First-principles data

## monoclinic Mg2CdZn2O5 [No. 5], neutral zinc vacancy, supercell of 30 atoms
r2SCAN results
mean radial displacement of the defect's first coordination shell (positive outward): 0.259 Å
maximum host-atom displacement Δr_max: 0.279 Å